fully CH3-capped Si(111) (1:1 ratio of CH3 to top-layer Si), etch step (*Si)3Si(CH3) + H2O(g) + H2O(g) → (*Si)2Si(CH3)(OH) + *SiH + H2O(g) (H2O breaking the Si-Si back bond, with a second H2O as the proton's relay), in-plane cell area of 1.15 nm² by r2SCAN+rVV10 (remark: the saddle covers only a later part of the step) -> ZPE correction to the activation energy from the adsorbed state -0.03 eV, ZPE(TS) − ZPE(separated reactants) 0.08 eV